Computed values

the reaction COOH* → CO2* + H* on Ni/Si-terminated NiSi(010) (axes b < a < c); rev-vdW-DF2 (remark: not checked against measurements); reaction energy with each species adsorbed separately -0.47 eV